Simulation summary

Cs$_{2}$RbHgH$_{4}$F (space group I4/mcm, No. 140)
functional: DD-RSH-CAM with spin-orbit coupling
calculated band gap: 5.9 eV

lithium tetrahydroberyllate (space group Pc, No. 7), spin-paired calculation
functional: DFT (r2SCAN)
calculated least direct gap: 4.92 eV

Sc$_{2}$PdPt (space group Fm$\bar{3}$m, No. 225)
functional: DFT (r2SCAN)
calculated band gap: 0.0 eV

Li3CrO3F (space group P2/m)
functional: r2SCAN+U
calculated band gap: 0.9 eV

monoclinic potassium chlorate
functional: vdW-DF3-opt2
net magnetic moment: 0.0 μB/atom

Ru$_{2}$TaGe (space group C2/m, No. 12)
functional: DFT (r2SCAN)
formation energy: -0.4 eV/atom

TmPtOS2Cl (space group P-3m1), temperature: 300
functional: r2SCAN+rVV10
lattice thermal conductivity in r2SCAN with dispersion forces at 300 K in the best direction: 62.9 W/(m K)
mean lattice thermal conductivity with one isotope of each element at 300 K by the Boltzmann equation in r2SCAN: 43.07 W/(m K)
share of the heat-carrying phonons' scattering that is by four-phonon collisions at 300 K by the Boltzmann equation in r2SCAN: 5 %
free path beyond which half of the heat is carried at 300 K by the Boltzmann equation in r2SCAN: 149.5 nm
lattice thermal conductivity along a at 300 K by the Boltzmann equation in r2SCAN: 62.86 W/(m K)
lattice thermal conductivity along b at 300 K by the Boltzmann equation in r2SCAN: 62.86 W/(m K)

In$_{4}$S$_{3}$ (space group Pnnm, No. 58)
functional: DFT (r2SCAN)
volume: 26 Å³/atom

LiLu$_{2}$Ir (space group Fm$\bar{3}$m, No. 225)
functional: r2SCAN, for the best-conducting or the mean polarisation
remark: above a zero of ε1 at 1.89 eV that is too damped to count
energy of the lowest plasmon for the best-conducting or the mean polarisation: 11.80 eV

YInSe2 (space group R-3m)
functional: rev-vdW-DF2
formation energy: -1.4 eV/atom

TaB$_{2}$PO$_{8}$ (space group R3, No. 146)
functional: DFT (r2SCAN)
density: 3.20 g/cm³
energy above competing phases: 148 meV/atom
cohesive energy: 6.43 eV/atom

Sr2GaNbO6 (space group R-3m)
functional: r2SCAN+rVV10
mean electron effective mass: 0.92 m_e